Simulation summary

r2SCAN gives Ba3Zr2TiO9 [P-3m1] (absolute temperature 300 K) a cubic anharmonic force as a percentage of the harmonic force at classical thermal displacements of 13, a percent of heat-carrying phonon scattering due to four-phonon processes of 11 and a coherence contribution to lattice thermal conductivity in percent of 18.

r2SCAN predicts that monoclinic yttrium oxide [C2/m] (absolute temperature 600 K) has a cubic anharmonic force as a percentage of the harmonic force at classical thermal displacements of 20, a percent of heat-carrying phonon scattering due to four-phonon processes of 20 and a coherence contribution to lattice thermal conductivity in percent of 31.

r2SCAN gives Cs4Pa3O10 [I4/mmm] (at 600 K) a cubic anharmonic force as a percentage of the harmonic force at classical thermal displacements of 29, a percent of heat-carrying phonon scattering due to four-phonon processes of 13 and a coherence contribution to lattice thermal conductivity in percent of 20.

r2SCAN+rVV10 gives MnAl2Te4 [I-4] (absolute temperature 300 K) a cubic anharmonic force as a percentage of the harmonic force at classical thermal displacements of 19, a percent of heat-carrying phonon scattering due to four-phonon processes of 10 and a coherence contribution to lattice thermal conductivity in percent of 1.

r2SCAN+rVV10 predicts that ordered Cd0.2Zn0.8Te0.8S0.2 [Imm2] (absolute temperature 300 K) has a cubic anharmonic force as a percentage of the harmonic force at classical thermal displacements of 22, a percent of heat-carrying phonon scattering due to four-phonon processes of 18 and a coherence contribution to lattice thermal conductivity in percent of 2.

r2SCAN predicts that SrGeSeO6 [P312] (absolute temperature 300 K) has a cubic anharmonic force as a percentage of the harmonic force at classical thermal displacements of 11, a percent of heat-carrying phonon scattering due to four-phonon processes of 4 and a coherence contribution to lattice thermal conductivity in percent of 2.

r2SCAN+rVV10 gives Cs2CaThTe4 [P2/m] (absolute temperature 300 K) a cubic anharmonic force as a percentage of the harmonic force at classical thermal displacements of 22, a percent of heat-carrying phonon scattering due to four-phonon processes of 9 and a coherence contribution to lattice thermal conductivity in percent of 5.

r2SCAN predicts that beta-Y2Si2O7 [C2/m] (at 600 K) has a cubic anharmonic force as a percentage of the harmonic force at classical thermal displacements of 19, a percent of heat-carrying phonon scattering due to four-phonon processes of 24 and a coherence contribution to lattice thermal conductivity in percent of 13.